DFT results

formula & space group & case & method & remark & result \\
\hline
amorphous InGaZnO4 & - & Zn atom (bonded to 4 O; 2.99 Å from the defect) at an O vacancy (charge +2; the missing O was bonded to 1 In and 2 Ga; nearest metals In at 2.1 Å, Ga at 2.6 Å, Ga at 2.7 Å, Ga at 2.8 Å and Zn at 3.0 Å) & DFT-r2SCAN & not checked against measurements; a learned potential made the glass; includes a lasting rearrangement of the glass; without the cell's charged background, about 0.2 eV higher per unit of positive charge; with the core hole its sign may differ & initial-state Zn 1s core-level binding energy shift relative to the Zn average in the defect-free film 0.29 eV; initial-state Zn 1s core-level binding energy shift relative to the same atom in the defect-free structure 0.41 eV \\
Ge(100)-(2×1), with one H on each dimer atom & - & band of the scissor of CH2 bonded to C and N (mixed with the antisymmetric deformation of CH3 bonded to C; 3 modes per cell) at the reacting site after the step Ge-H* + Hf(NEtMe)4 → Ge-Hf(NEtMe)3* + HNEtMe, 1.3 nm² cell & DFT-PBEsol & not checked against measurements; the product may have lower forms; rough, from few k-points & total in-plane IR intensity per cell (both components added) 75 km/mol \\
Ru$_{2}$Al$_{3}$ & No. 139 & off-center Cl on the Ru site & LAK + defect scattering theory & not checked against measurements & orientationally averaged specific residual resistivity (dilute limit) 65.2 μΩ cm per at.% \\
η-AuSn$_{4}$ & No. 68 & at the r2SCAN equilibrium geometry, lattice constants ordered c < a < b & LAK & - & areal ballistic conductance for transport normal to the (001) plane 0.464 ×10¹⁵ S/m²; areal ballistic conductance for transport normal to the (100) plane 0.519 ×10¹⁵ S/m²; areal ballistic conductance for transport normal to the (010) plane 0.464 ×10¹⁵ S/m²; areal ballistic conductance for transport normal to the (110) plane 0.521 ×10¹⁵ S/m²; areal ballistic conductance for transport normal to the (101) plane 0.495 ×10¹⁵ S/m²; areal ballistic conductance for transport normal to the (011) plane 0.476 ×10¹⁵ S/m² \\
reaction Mo(PhEt)2* → Mo(cyclo[C(CHCH3)CHCHCHCHCH])(PhEt)* + H* on Mo(110) precovered with 9.1 O per nm² & - & 1.75 nm² cell, PhEt: ethylbenzene & optB88-vdW//rev-vdW-DF2 & the same calculation in rev-vdW-DF2 missed its lab check on clean surfaces' barriers; it binds differently on the clean surface; the clean surface's cell may differ in width & ΔE$_{a}$,app (covered − clean), with gas-phase reference states 0.68 eV \\
Pca21 HfO$_{2}$(001) capacitor with LaO-terminated LaNiO$_{3}$(001) electrodes under short-circuit boundary conditions & - & 8 cation planes thick, cubic perovskite LaNiO3 strained to fit the film, abrupt single-domain model, polarization counted from cubic fluorite, planes counted from the interface that the polarization points away from & r²SCAN+rVV10 & not checked against measurements; the electrode is strained by up to 6.6%; an electrode reconstructed & Bader charge averaged over the cations in cation plane 1 2.62 e; Bader charge averaged over the cations in cation plane 2 2.66 e; Bader charge averaged over the cations in cation plane 3 2.66 e; Bader charge averaged over the cations in cation plane 4 2.66 e; Bader charge averaged over the cations in cation plane 5 2.66 e; Bader charge averaged over the cations in cation plane 6 2.66 e \\
gaseous MoH2⁺ & - & sextet, rearranged, cation of: molybdenum dihydride & ωB97X-D3(BJ) & - & minimum Mo-H distance 2.133 angstrom; hydrogen–molybdenum–hydrogen angle 21 deg \\
α-Al$_{2}$O$_{3}$ & - & germanium on the aluminum site (GeAl), charge state -3, Ge relaxed off-center & HSE06 (partly with r²SCAN force constants) + T-matrix & not checked against measurements; the defect's scattering is probably a little low; a weak resonance can come from the cell's size & phonon-scattering resonance frequency f$_{res}$ 3.1 THz \\
isolated system of one neutral magnesium atom and one neutral germanium atom & - & lowest-lying state found, measured from the free-atom dissociation limit & scalar-relativistic Hartree-Fock & not checked against measurements & pair potential V(r) at r = 1.8 Å 3.648 eV; pair potential V(r) at r = 2 Å 1.227 eV; pair potential V(r) at r = 2.2 Å 0.018 eV; pair potential V(r) at r = 2.4 Å -0.503 eV \\
amorphous SiO$_{2}$ with a surface OH concentration of 4.1 per nm² & - & reaction O-H* + O-SiHCl2* → (O)2SiHCl* + HCl (later ligand exchange; following O-H* + SiHCl3 → O-SiHCl2* + HCl; the grafted Si is bonded to one O of the surface), 1.45 nm² supercell & HSE06-D3(BJ)//r²SCAN+rVV10 & not checked against measurements; one patch of a glass that a learned potential made & reaction energy with products at infinite separation 0.38 eV; reaction energy ΔE before by-product desorption, products adsorbed 0.01 eV; ΔE$_{des}$ of the gaseous product 0.37 eV \\
a-GaZnO (Ga:Zn = 2:1) & - & Ga atom (with a share of the trapped electrons; neighbours O at 1.84, 1.89 and 2.01 Å; nearest metal Ga at 2.42 Å; 2.49 Å from the defect) at an O vacancy holding one H (charge -1; as H on metal; the missing O was bonded to 3 Ga; nearest metals Ga at 1.8 Å, Ga at 2.4 Å, Ga at 2.5 Å, Ga at 2.6 Å and Zn at 3.0 Å) & DFT-r2SCAN & a learned potential made the glass; metals trap two of the electrons, and in HSE06 such forms are almost never as stable as charge +1 & excess s-electron population in the atomic sphere over that of the same atom in the absence of the defect 0.11 \\
Rh(C2H4)2Cp adsorbed on Rh(111) precovered with 5.7 NH per nm² & - & supercell area of 1.57 nm² & optB88-vdW//rev-vdW-DF2 & the same calculation in rev-vdW-DF2 missed its lab check on clean surfaces; it binds differently on the clean surface & change in adsorption energy relative to the clean surface (positive = weaker binding) 0.34 eV \\